Simulation summary

Crystal	Symmetry	Functional	Result
orthorhombic uranyl hydroxide	Pbca	r2SCAN+rVV10	E$_{exf}$ 37.5 meV/Å²; E$_{exfoliation}$ 93 meV per atom; monolayer IP 7.60 eV; monolayer EA 4.64 eV
monoclinic HfNbS$_4$	C2/m	r2SCAN+rVV10	E$_{exf}$ 21.5 meV/Å²; E$_{exfoliation}$ 76 meV per atom; monolayer DOS at E$_F$ 0.39 per eV per atom; work function of the layer 5.49 eV; monolayer thickness between outermost atomic centers 2.99 Å
monoclinic Br$_3$LiMn	P2$_1$/m	r2SCAN+U+rVV10	E$_{exf}$ 12.2 meV/Å²; E$_{exfoliation}$ 33 meV per atom; monolayer IP 7.36 eV; monolayer EA 3.21 eV
trigonal zirconium molybdate	P$\bar{3}$1c	r2SCAN+rVV10	E$_{exf}$ 31.2 meV/Å²; E$_{exfoliation}$ 84 meV per atom; monolayer IP 9.28 eV; monolayer EA 5.35 eV; monolayer thickness between outermost atomic centers 6.90 Å
monoclinic CoPtSe$_4$	C2/m	r2SCAN+rVV10	E$_{exf}$ 39.5 meV/Å²; E$_{exfoliation}$ 150 meV per atom; E$_{exf}$ (lower-energy stacking) 40.3 meV/Å²; monolayer DOS at E$_F$ 0.56 per eV per atom; work function of the layer 5.76 eV
NiI3	R-3	r2SCAN+U+rVV10	E$_{exf}$ 14.9 meV/Å²; E$_{exfoliation}$ 70 meV per atom; monolayer DOS at E$_F$ 0.72 per eV per atom; work function of the layer 6.15 eV; net magnetisation M of the isolated layer 1.28 μB per formula unit
monoclinic BrCuTe	P2$_1$/c	r2SCAN+rVV10	E$_{exf}$ 16.1 meV/Å²; E$_{exfoliation}$ 66 meV per atom; monolayer IP 6.31 eV
Hf2TiS6	C2/m	r2SCAN+rVV10	E$_{exf}$ 18.8 meV/Å²; E$_{exfoliation}$ 69 meV per atom; monolayer IP 6.51 eV; monolayer EA 5.63 eV
triclinic BiBr$_8$Hg$_2$K	P$\bar{1}$	r2SCAN+rVV10	E$_{exf}$ 12.8 meV/Å²; E$_{exfoliation}$ 69 meV per atom; monolayer IP 7.17 eV
triclinic Bi$_2$CuF$_{12}$	P$\bar{1}$	r2SCAN+rVV10	E$_{exf}$ 21.3 meV/Å²; E$_{exfoliation}$ 34 meV per atom; monolayer IP 8.99 eV
monoclinic MoSe$_6$Ta$_2$	C2/m	r2SCAN+rVV10	E$_{exf}$ 22.6 meV/Å²; E$_{exfoliation}$ 77 meV per atom; E$_{exf}$ (lower-energy stacking) 23.9 meV/Å²; work function of the layer 5.33 eV; monolayer thickness between outermost atomic centers 3.54 Å
monoclinic N$_3$O$_9$Sc	P2$_1$/c	r2SCAN+rVV10	E$_{exf}$ 16.9 meV/Å²; E$_{exfoliation}$ 18 meV per atom; monolayer IP 8.85 eV; monolayer EA 5.17 eV; monolayer thickness between outermost atomic centers 10.11 Å